Calculated properties

| formula | space group | functional | ωp [eV] | vF,rms [×10⁵ m/s] | figure of merit ρ0λ [×10⁻¹⁶ Ω m²] | minimum unscreened plasma frequency [eV] | maximum Drude plasma frequency [eV] | resistivity–mean free path product along the best axis [×10⁻¹⁶ Ω m²] |
|---|---|---|---|---|---|---|---|---|
| K4AtO6 | R-3c, rhombohedral | r2SCAN | 0.34 | 0.43 | 209 | 0.30 | 0.37 | 199 |